Calculated properties

wurtzite GaN (space group P63mc), Fe on Ga's site next to Sn on Ga's site, charge 0, spin 2, about Cs symmetry, nucleus: Ga with 4 N at 1.91 to 1.98 Å, 3.27 Å from the atom with the most spin, mean of 2 alike; HSE (remark: the isotropic part lacks core polarization); isotropic ⁶⁹Ga hyperfine coupling a: 7.32 MHz; axial ⁶⁹Ga hyperfine coupling b (A∥ = a + 2b): 0.62 MHz